Simulation summary

Q: What does r2SCAN+rVV10 give for Pm-3m CuAu3(111) on P63/mmc WSe2(0001)?
A: The shortest distance across the interface is 2.94 Å and the interface dipole Δ is 0.782 eV.

Q: What does r2SCAN+rVV10 give for a film of NbAs (001) on ZnSb₂O₆ (100)?
A: The shortest distance across the interface is 1.86 Å and the interface dipole Δ is -1.64 eV.

Task: estimate the r2SCAN+rVV10 result for I4/mmm In(110) on P63/mmc InSe(0001).
Answer: shortest distance across the interface 3.55 Å and interface dipole Δ -0.272 eV

Q: What does r2SCAN+rVV10 give for a film of Rh (110) on SnO₂ (100)?
A: The shortest distance across the interface is 1.95 Å and the interface dipole Δ is -2.18 eV.